Computed values

DFT (r2SCAN) predicts that MnFe$_4$Co$_5$ (P4/mmm) has an ε$_{misfit}$ for the best simple lattice match to MgAl$_2$O$_4$(001) without symmetry breaking of 0.6 %.